Calculated properties

* CoNiSi4 (P4/mmm): WC DOS within ~0.2 eV of E_F 0.200 states/eV per atom
* NbO (Pm-3m): GGA-PBEsol DOS within ~0.2 eV of E_F 0.385 states/eV per atom